rhombohedral CsTlZrBr6 (R3) was studied in HSE06 (remark: doubtful: it includes the strain energy of another functional's geometry), where its energy of mixing from Tl2ZrBr6 and Cs2ZrBr6 in the R-3 structure equals 7.273 meV/atom.